Task: estimate the DFT-PBE result for BaSr3Sc2Nb2O12 (space group P4mm) (remark: doubtful: the cell and its end members may not have kept one structure).
Answer: ΔE_mix vs. P4/mmm Ba2ScNbO6 and P4/mmm Sr2ScNbO6 0.844 meV/atom